First-principles data

Q: What does r2SCAN give for germanium substituting for aluminum (5-fold site) in monoclinic Al8Ag3Y3 [C2/m] (1 out of 16)?
A: The cell parameter a is 13.37 angstrom, the length of lattice vector b is 9.814 angstrom, the length of lattice vector c is 4.356 angstrom, the mean distance between the dopant and its 5 nearest neighbours is 2.670 angstrom and the volume change per atom is -0.147 %.

Task: estimate the r2SCAN result for tetragonal SnPb7S8 [P4/mmm].
Answer: cell parameter a 5.961 angstrom and length of lattice vector c 11.92 angstrom